Compound, Symmetry, System, Theory, Remark, Result
MgO, -, "B atom occupying a Mg lattice site, charge 0, C3v symmetry, local vibrational mode: the 2nd highest of 2, 2-fold degenerate", r2SCAN, "its lab check passed, but had no case like this", harmonic vibrational frequency shift on substituting ¹⁰B for the defect's ¹¹B 21.1 cm⁻¹
amorphous In-Ga-Zn oxide (In:Ga:Zn = 1:3:6), -, "Zn atom (with a share of the trapped electrons; neighbours O at 1.94, 1.96 and 2.09 Å; nearest metal Ga at 2.43 Å; 4.21 Å from the defect) at interstitial H (charge -1; as a hydroxyl; nearest metals Ga at 2.5 Å, Zn at 2.5 Å, In at 3.0 Å, In at 3.0 Å and Ga at 3.0 Å)", r2SCAN, "such values missed their lab check; a learned potential made the glass; it may ionize in a larger cell; metals trap two of the electrons, and in HSE06 such forms are almost never as stable as charge +1", C_Q (e²qQ/h) of ⁶⁷Zn -16.1 MHz; electric field gradient asymmetry parameter 0.64
"loss of one H atom from adsorbed AlH2F to the surface, forming AlHF* and H*, on Al-terminated Ni2Al3(10-11)", -, -, RPBE//rev-vdW-DF2, this method puts whole depositions too far uphill, "reaction energy E_rxn, non-interacting separate adsorbates -0.08 eV"
amorphous In-Zn-O with In:Zn = 1:5, -, "O atom (bonded to 4 Zn; 2.66 Å from the defect) at interstitial H (charge +1; as a hydroxyl; nearest metals Zn at 2.4 Å, Zn at 2.4 Å, Zn at 2.5 Å, In at 2.7 Å and Zn at 2.7 Å)", r2SCAN, "not checked against measurements; a learned potential made the glass; without the cell's charged background, about 0.2 eV higher per unit of positive charge; with the core hole its sign may differ", initial-state O 1s core-level binding energy shift relative to the O average in the defect-free film 0.14 eV; initial-state chemical shift of the O 1s XPS binding energy from the same atom's defect-free value 0.05 eV
tetragonal SrTiO3, I4/mcm, "vacancy of Sr, net spin 1 μB at charge -1 and 0 μB at charge -2", HISS + one-dimensional multiphonon theory with HSE06 coupling, "one charge is never the lowest (negative U); depends on the cell's size; may include a distortion of the host itself; such values missed their lab check badly, and real capture can be far faster", direct MPE electron capture cross section at 300 K (initial charge -1) 2.7e-22 cm²
CoAl, Pm-3m, "cleavage on the (111) plane, with a stepped cut in a cell of 3.99 × 6.91 Å", r2SCAN+rVV10 on r2SCAN geometries, not checked against measurements, "relaxed cleavage energy (sum over both faces, most stable structure found in r2SCAN) 6.46 J/m2"
Pd-doped Σ27(115)[1-10] STGB in fcc Cu, -, one segregated atom for every 1.00 nm² of boundary, PBEsol, the same calculation in r2SCAN missed its lab check, min E_seg vs. substitutional solute in bulk Cu (E_seg < 0: segregation favored) -0.30 eV
a (001) superlattice of perovskite BaTiO3 and CaTiO3, -, "1 and 1 cation planes in turn, stress-free, space group Pmm2, pseudocubic axes a ≤ b", PBEsol on r2SCAN+rVV10 geometries, this method missed its lab check, electronic dielectric constant along a 6.10; ε∞ along b 5.41; c-axis electronic dielectric constant 6.09
monoclinic HfO2, P21/c, "La on Hf's site next to interstitial Cu, net spin 1 μB at charge -1 and 0 μB at charge -2", HSE06, one charge is never the lowest (negative U), configuration coordinate displacement ΔQ for the -1/-2 transition 2.62 amu^½ Å; maximum ionic displacement between the -1 and -2 charge states 0.17 Å
zircon-type ZrSiO4, -, "complex formed by a N atom occupying an O lattice site and a N atom occupying an O lattice site, charge -1, spin 1/2, about C1 symmetry, nucleus: Zr with 7 O at 2.12 to 2.35 Å and 1 N at 2.19 Å, 4.77 Å from the atom with the most spin", HSE06, this charge is never the stable one; the isotropic part is numerically unsure by about 3 MHz; the isotropic part lacks core polarization, isotropic component of the ⁹¹Zr hyperfine tensor -10.8 MHz
overlayer of Al2O3 on (001)-oriented In0.5Ga0.5As terminated by cations, -, "O atom (bonded to 1 Al at 1.81 Å, 1 Ga at 1.97 Å and 1 In at 2.15 Å; 5.0 Å from the defect's centre; 0.2 Å into the amorphous Al2O3 from the interface) at an O vacancy (charge +2; at the interface) in a stack", r2SCAN ΔSCF on HSE06 geometries, atoms' shifts narrowly missed their lab check; one small model of the interface; the alloy is an ordered stand-in; not converged with the cell's size, O 1s core-level shift (CLS) referenced to the same atom in the defect-free cell 1.32 eV
pre-reaction complex of the gas-phase insertion BCl3 + GeH2 → BCl2GeH2Cl, -, spin-zero state, PBE0-D3(BJ)//ωB97X-D3(BJ), not checked against measurements, relative enthalpy ΔH at 298 K (isolated reactants taken as zero) -86.6 kJ mol⁻¹
bare β-Si3N4(0001), -, "C atom (bonded to H, O and 2 C; one of 4 alike) of intact adsorbed Ti(OiPr)4, coverage 0.67 per nm²", PBEsol ΔSCF on r2SCAN+rVV10 geometries, "its lab check passed, but had no case like this; the surface is metastable, as it has a lower form", "EB(C 1s) (adsorbate-free surface E_vac = 0, calibrated to one experimental line) 292.41 eV"
rock-salt PbSe, Fm-3m, Be on Pb's site, r2SCAN+rVV10 with HSE06 band edges, this method missed its lab check, single stable charge state of the dopant 0.00 e
"AlN(10-10), with one NH2 on each top Al and one H on each top N", -, "band of the Al-N stretch of NH2 bonded to Al and Hf (mixed with the antisymmetric Al-N stretch of NH bonded to three Al; one mode per cell) at the reacting site after the step N-H* + HfCl4 → N-HfCl3* + HCl, 0.9 nm² cell", PBEsol, the product may have lower forms, ω_harm 605 cm⁻¹
hexagonal NbSi2, P6222, "Y atom occupying a Nb lattice site, Δμi ≤ 0 and vacancy E_f ≥ 0 as the only bounds on the rich limits, no limits from other compounds", optB86b-vdW on r2SCAN geometries, not checked against measurements, "Y impurity formation energy in the Nb-rich limit, referenced to bulk Y 1.47 eV; Y impurity formation energy in the Si-rich limit, referenced to bulk Y -0.13 eV"
polar orthorhombic Hf0.5Zr0.5O2(111) thin film (space group Pca2_1) with iridium (111) top and bottom electrodes shorted together, -, "10 cation planes thick, ordered alloy, fcc Ir strained to fit the film, abrupt single-domain model, polarization relative to cubic fluorite, at the interface P points toward", r2SCAN+rVV10, not checked against measurements, "film–electrode spacing, measured from the outermost cations to the first electrode plane 2.77 Å; buckling of the first electrode layer 0.18 Å; Q_Bader/A of the electrode's nearer half -1.34 e/nm²; mean Bader charge on the outermost oxygen atoms of the film -1.24 e; height of the film's outermost O atom relative to its last cation plane 0.78 Å"
adsorbed Si2Cl6 on a CoSi(100) surface terminated by cobalt and silicon and already carrying 2.6 acetylacetonate ligands per square nanometer, -, "1.56 nm² cell, acac: acetylacetonate", rev-vdW-DF2, this method missed its lab check on clean surfaces, binding energy to the surface (negative if bound) -0.53 eV
reaction Ni(CH2CHCH2)(Cp)* → Ni(CH2CHCH)(Cp)* + H* on Ni/Si-terminated NiSi(111) precovered with 7.8 Ni per nm², -, surface cell area 1.16 nm², harmonic transition-state theory on optB88-vdW//rev-vdW-DF2, "the same calculation in rev-vdW-DF2 missed its lab check on clean surfaces' barriers; the barrier may be far too high, as the path may not begin at the reactant's lowest pose; may be too fast, as any rise to the separated fragments isn't counted", log10 of the reactive sticking coefficient at 300 °C 0.0
tetragonal IrO2, P42/mnm, "sulfur trapped by the iridium vacancy, S neighboring 3 O, incl. Ir vacancy formation, μ_S from H2S with H2 as product, μ_Ir from pure Ir", r2SCAN+rVV10 on rescaled r2SCAN geometries, not checked against measurements, E_sol (no ZPE) 3.00 eV; energy of dissolution (r2SCAN ZPVE included) 2.94 eV
amorphous Ga-Zn-O with Ga:Zn = 2:1, -, "O atom (bonded to 1 Ga and 3 Zn at 1.91 to 2.23 Å), sample 3, generated by quenching, no defect introduced", LAK on r2SCAN geometries, such values missed their lab check; a learned potential made the glass, ¹⁷O quadrupolar coupling constant C_Q 2.81 MHz
"thermal ALD of Ni on Ni(111) from Ni(EtCp)2, then O2, then NH3", -, "doses: 10 Pa for 2 s then 100 Pa for 10 s then 100 Pa for 10 s, with 5 s purges", a mean-field microkinetic model on r2SCAN+rVV10//rev-vdW-DF2 (worse than guessing on published processes), "this model missed its lab check; the model has no sink for the precursor's carbon, so any that stays limits growth; saturation is unsure, as dense layers rebuild the surface; self-limited growth", net Ni growth per cycle at 300 °C 1.8 atoms/nm²; net Ni growth per cycle at 400 °C 1.8 atoms/nm²
CH2NCH2(ads) on Pt(111), -, -, RPBE//rev-vdW-DF2, the same calculation in rev-vdW-DF2 missed its lab check, "energy of formation from CH4(g), NH3(g) and H2(g) 3.28 eV"
bixbyite Y2O3, -, "Zn atom occupying an Y lattice site, Y site in a shell of 6 O, mean radius 2.28 Å, charge states +2 and +1 with net moments of 3 μB and 2 μB respectively, the +1 state being metastable", HISS, the same atoms are lower as another defect; the spin is unsure; the host also self-traps holes; such values missed their lab check, Franck-Condon photoionization energy for hole release from charge +2 2.45 eV